{"compound": "NbPd3 on GaN(10-10)", "method": "r2SCAN with HSE06 band edges", "remark": "this method failed its lab check", "ΦBn [eV]": 0.74, "ΦBp [eV]": 2.42}